Calculations on hexagonal GdNiAl(10-10) (space group P-62m, No. 189) (11.8 Å film) with r²SCAN yield a surface formation energy of 1.50 J m-2.
With r2SCAN+rVV10, we obtain for trigonal Sn2NiF6(10-10) (space group P-3, No. 147) (10.1 Å film) (remark: doubtful: it includes the strain energy of another functional's geometry) a surface formation energy of 0.39 J m-2.
With PET-MAD-S 1.6 (machine-learned potential), we obtain for monoclinic ordered In2S1.5Se1.5(100) (space group C2, No. 5) (14.7 Å film) a surface formation energy of 0.38 J m-2.
Calculations on tetragonal Cs2VF4(100) (space group I4/mmm, No. 139) (10.6 Å film) with HSE03 (remark: not the ground state; doubtful: it includes the strain energy of another functional's geometry) yield a surface formation energy of 0.35 J m-2.
With r²SCAN, we obtain for orthorhombic Pt5Ag(010) (space group Cmmm, No. 65) (11.8 Å film) a surface formation energy of 2.04 J m-2.
With r2SCAN+rVV10+SOC, we obtain for tetragonal La3GeN(100) (space group P4/mbm, No. 127) (3.5 Å film) a surface formation energy of 1.02 J m-2.
Calculations on hexagonal MnCo3(11-20) (space group P-6m2, No. 187) (4.9 Å film) with GGA-PBEsol (remark: doubtful: the cells may differ in a second way, such as a distortion that only some of them made, so their differences needn't come from the stated change) yield a surface formation energy of 3.18 J m-2.
Calculations on monoclinic Cd2ZnS2Te(010) (space group Cm, No. 8) (6.2 Å film) with GGA-PBEsol yield a surface formation energy of 0.36 J m-2.
With GGA-PBEsol, we obtain for rhombohedral ordered BaS0.25Se0.75(11-20) (space group R-3m, No. 166) (11.5 Å film) a surface formation energy of 0.68 J m-2.
With PET-MAD-S 1.6 (machine-learned potential), we obtain for cubic Te(311) (space group Pm-3m, No. 221) (9.5 Å film) a surface formation energy of 0.24 J m-2.
Calculations on monoclinic AlNbO4(110) (7.2 Å film) with GGA-PBEsol yield a surface formation energy of 0.81 J m-2.
Calculations on rhombohedral PtAu3(11-20) (space group R-3m, No. 166) (4.3 Å film) with PET-OMat-S (machine-learned potential) yield a surface formation energy of 1.21 J m-2.